crystal  space group  case  functional  remark  result
CoAlCl6  -  Ge substituting for Co in a sheet, 1 in 4  r²SCAN  doubtful: the cells may be in different spin or electronic states, so their differences needn't come from the stated change  total magnetization of the cell 11 μ_B; largest local spin magnetic moment μ_spin 2.853 μ_B
cubic Rh3Ni  #221  Pt_Ni center, 1 out of 8  GAM  doubtful  total magnetization of the cell 21.3 μ_B
tetragonal Cs2PbCrCl6  #87  Sb_Pb center, 1 out of 4  HISS  -  total magnetization of the cell 17 μ_B; largest local spin magnetic moment μ_spin 3.740 μ_B
orthorhombic InGa2AlAs4  #25  V_As (q = 0) center (next to 2 Al and 2 In), 32 atoms per supercell  MS-B86bl  -  total magnetization of the cell 0.923 μ_B; largest local spin magnetic moment μ_spin 0.066 μ_B